Computed values

Compound & Space group & System & Method & Remark & EA [eV] \\
\hline
GeSb2Te4 & R3m, no. 160 & nanosheet, 2 layers thick & DFT-r2SCAN & doubtful & 5.13 \\